Formula; Space group; Theory; Result
GaSiS; No. 166; a calculation of effective masses (r2SCAN on HSE06's structure, without spin-orbit coupling); "mean hole mass 0.48 mₑ; density-of-states mass of the electrons 0.27 mₑ; electron mass in the lightest direction 0.21 mₑ; electron mass in the heaviest direction 0.49 mₑ; electrons' distance to the next band at their edge 1.03 eV; density-of-states mass of the holes 1.75 mₑ"
NbSCl; No. 160; r2SCAN+D4, averaged at 300 K; mean hole mass 0.99 mₑ